Calculated properties

* n = 3 Ruddlesden–Popper Sr$_{4}$Ti$_{3}$O$_{10}$: r2SCAN nearest-neighbour bond length d(Ti–O) 1.95 Å, nearest-neighbour bond length d(Sr–O) 2.49 Å
* La$_{2}$Nd$_{2}$H [P4/mmm]: r2SCAN+rVV10 formation energy per atom -0.20 eV per atom
* C$_{12}$H$_{16}$CaK$_{2}$N$_{12}$O$_{16}$ [C2/m], N$_{\mathrm{O}}$, Wyckoff 8j, x = 0.2, y = 0.15, z = 0.68: r2SCAN+rVV10 with HSE06 band edges number of unpaired electrons (q = +1) 0.00, number of unpaired electrons (q = 0) 1, number of unpaired electrons (q = -1) 0.00
* BiTeS [C2/m], (10-1) surface, ending in half a plane of S over Bi: r2SCAN+rVV10 surface relaxation Δz of the outer S atoms (relative to the slab center, outward positive) -0.15 Å
* calcium pyrotantalate (Ca$_{2}$Ta$_{2}$O$_{7}$) [C2/m], F$_{\mathrm{O}}$, Wyckoff 8j, x = 0.23, y = 0.16, z = 0.21: HSE06 (+/0) charge transition level above the VBM 5.00 eV, (+/0) charge transition level below the CBM 1.24 eV, (0/−) charge transition level above the VBM 5.55 eV, (0/−) charge transition level below the CBM 0.70 eV
* Fe$_{0.75}$Sn$_{0.25}$Pt$_{3}$ [Pm$\bar{3}$m], statistically disordered mixed crystal: r2SCAN mean nearest-neighbor Fe–Pt bond distance 2.76 Å, mean nearest-neighbor Sn–Pt bond distance 2.82 Å
* YTeCl [Pmmn]: HSE06 calculated bandgap in the monolayer limit 1.97 eV
* SrInF$_{5}$(11$\bar{2}$) surface [C2/c], top layer F, then F and F, from the bulk band edges: HSE06 ionization energy 10.37 eV
* Cu$_{2}$CdGeTe$_{2}$S$_{2}$ [C2], Li$_{\mathrm{Cd}}$: r2SCAN with HSE06 band edges (0/−) charge transition level above the VBM 0.04 eV, (0/−) charge transition level below the CBM 1.01 eV
* monoclinic hafnium oxide [P2$_{1}$/c], (Mg$_{\mathrm{Hf}}$ + La$_{\mathrm{Hf}}$) complex: r2SCAN minimum computed energy of the pair at 4.54 Å relative to the pair at its shortest separation (total charge -3) 0.09 eV
* Ca2Bi2Se5 [P-3m1], F on Se's site, site 2d at 1/3 2/3 0.8, in the growth that favours it most: r2SCAN+rVV10 with HSE06 band edges (remark: further charges may be stable) defect formation energy at the valence band maximum (q = +1) 0.45 eV, defect formation energy at the valence band maximum (q = -1) 2.31 eV
* Bi$_{2}$TeO$_{6}$ [Cmce], Vac$_{\mathrm{Bi}}$, Δμ from equilibrium with the host's decomposition products: r2SCAN with HSE06 band edges (remark: further charges may be stable; By its imaginary polar vibration the perfect crystal would distort at 0 K, and these numbers are for the undistorted form) formation energy for E$_{F}$ in the middle of the band gap 3.61 eV
* half-Heusler TiPtGe [F-43m], Ti vacancy: r2SCAN with HSE06 band edges 0–0 transition energy for hole capture starting from charge state -4 0.82 eV, lattice relaxation energy for hole capture by the -4 charge state 0.06 eV, emission peak energy for radiative hole capture in charge state -4 0.76 eV, PL band width W(300 K) for hole capture by the -4 state 0.13 eV
* SrAl$_{2}$H$_{2}$(10$\bar{1}$1) surface [P$\bar{3}$m1], top layer H, then H: r2SCAN work function Φ 3.76 eV
* Ba$_{2}$PdO$_{2}$F$_{2}$(103) surface [I4/mmm], top layer F, then Ba: r2SCAN work function Φ 3.66 eV
* alpha-Bi2O3 [P21/c], N on O's site, site 4e at 0.28 0.2 0.21: r2SCAN with HSE06 band edges (0/−) charge transition level above the VBM 0.96 eV, (0/−) charge transition level below the CBM 2.41 eV